Calculated properties

Q: What does r²SCAN+rVV10 give for wolfram (No. 229)?
A: The calculated band gap is 0.00 eV.
When W (Im-3m) is measured, the band gap is 0 eV (a metal, no gap).

Q: What does HISS give for Ti3NbAl4 (No. 12)?
A: The calculated band gap is 0.00 eV.

Q: What does HSE12s give for ErZrTi2P2 (I4mm)?
A: The calculated band gap is 0.00 eV.

Task: estimate the HISS result for epsilon-Cu3Sn (Pmmn) (-3.6% biaxial strain in the (010) plane).
Answer: calculated band gap 0.00 eV
In experiments on unstrained Cu3Sn (phase not stated), the band gap is 0 eV (a metal, no gap).

Task: estimate the DFT-LDA result for WAg5 (No. 155).
Answer: calculated band gap 0.00 eV

Q: What does HISS give for La6Al2O (No. 225) (+0.75% [110] uniaxial strain)?
A: The calculated band gap is 0.00 eV.

Task: estimate the HSE06 hybrid DFT result for CaPb2SnTe4 (No. 123).
Answer: calculated band gap 1.09 eV

Q: What does DFT-LDA give for AuAlS2 (No. 156) (using the AgAlS2 cell parameters)?
A: The calculated band gap is 0.98 eV.

Q: What does HSE06 hybrid DFT give for InN (F-43m) (at 7.5 GPa)?
A: The calculated band gap is 0.71 eV.
As measured, InN (zincblende, F-43m) at ambient pressure has a band gap of 0.61 eV (direct).

Task: estimate the r2SCAN meta-GGA result for AuIrS2 (R-3m).
Answer: calculated band gap 1.26 eV

Task: estimate the r2SCAN meta-GGA result for ScIr2Al3 (No. 191).
Answer: calculated band gap 0.00 eV

Q: What does rev-vdW-DF2 give for NaLiAg2HfS4 (No. 111) ((001)-plane biaxial strain: -1%)?
A: The calculated band gap is 1.59 eV.

Q: What does sX-LDA give for GeSi3 (No. 115) (+1.5% (001) biaxial strain, out-of-plane dimension fixed)?
A: The calculated band gap is 0.67 eV.

Q: What does HSE06 hybrid DFT give for strontium aluminum niobate (No. 123) (remark: doubtful: the cell's symmetry or starting geometry may have kept it from a lower structure)?
A: The calculated band gap is 1.88 eV.

Task: estimate the DFT (PBEsol) result for TiGe2 (P6222).
Answer: calculated band gap 0.00 eV
Experiment gives TiGe2 (Fddd) a band gap of 0 eV (metallic, no gap).

Q: What does DFT-LDA give for AuPd2Sn (I-4m2)?
A: The calculated band gap is 0.00 eV.